First-principles data

| Compound | Space group | Case | Theory | Remark | Result |
|---|---|---|---|---|---|
| Mg3Zn2Te5 | I-4m2, no. 119 | - | DFT (PBEsol) | doubtful: two programs disagree under PBEsol | minimum optical phonon frequency ω_min at the Γ point (imaginary modes negative) 12.38 cm^-1; ne − no -0.060 |
| CaLa2Ir | R3m, no. 160 | external pressure of 4 GPa | PET-OMat-S (machine-learned potential) | - | minimum optical phonon frequency ω_min at the Γ point (imaginary modes negative) 71.73 cm^-1 |
| MnCu4In | F-43m, no. 216 | +1% strain applied along the [110] axis | DFT (PBEsol) | - | minimum optical phonon frequency ω_min at the Γ point (imaginary modes negative) 77.14 cm^-1 |
| Hf4AsGaN2 | P-6m2 | - | PET-MAD-S 1.6 (machine-learned potential) | - | minimum optical phonon frequency ω_min at the Γ point (imaginary modes negative) 69.66 cm^-1 |